First-principles data

| crystal | case | method | remark | result |
|---|---|---|---|---|
| free-standing (111) slab of polar orthorhombic (Pca21) Hf0.5Zr0.5O2 with 5 cation layers | P ∥ c, alternating Hf/Zr planes, 4 HF(ads)/45 Å² on each face | r²SCAN+rVV10 | not checked against measurements | relative change in interlayer spacing from the bulk value for cation layers 1 and 2 (layer 1 at the positive face of the polarisation) 0.5 %; relative change in interlayer spacing from the bulk value for cation layers 2 and 3 (layer 1 at the positive face of the polarisation) 0.7 %; relative change in interlayer spacing from the bulk value for cation layers 3 and 4 (layer 1 at the positive face of the polarisation) 0.6 %; relative change in interlayer spacing from the bulk value for cation layers 4 and 5 (layer 1 at the positive face of the polarisation) 0.2 % |
| free-standing (111) slab of polar orthorhombic (Pca21) HfO2 with 3 cation layers | polar c axis, 4 O replaced by 2 F apiece on each surface per 45 Å² cell, faces labeled by the as-cut polarization | r²SCAN+rVV10 | not checked against measurements; the film left that phase as it relaxed, and what it became depends on the search | relative change in interlayer spacing from the bulk value for cation layers 1 and 2 (layer 1 at the positive face of the polarisation) 4.1 %; relative change in interlayer spacing from the bulk value for cation layers 2 and 3 (layer 1 at the positive face of the polarisation) 15.4 % |
| a free-standing (001) film of 6 cation layers cut from tetragonal (P42/nmc) ZrO2 | indexed on a 3.6 × 3.6 × 5.2 Å cell, at +3% biaxial strain, bare, held to its symmetry | r²SCAN+rVV10 | this method missed its lab check; keeps its phase only while its symmetry is held | percent change in the distance between cation planes 1 and 2 with respect to the bulk (counting inward from each surface and averaging the two) 1.4 %; percent change in the distance between cation planes 2 and 3 with respect to the bulk (counting inward from each surface and averaging the two) 1.0 %; percent change in the distance between cation planes 3 and 4 with respect to the bulk (counting inward from each surface and averaging the two) 0.7 % |